DFT results

| compound | space group | system | functional | result |
|---|---|---|---|---|
| CaYIrRh3 | R3m | - | r²SCAN+SOC | ΔEf -0.7 eV per atom |
| MoPt2 | No. 71 | +1.6% biaxial strain in the (100) plane | HISS | calculated band gap 0.0 eV |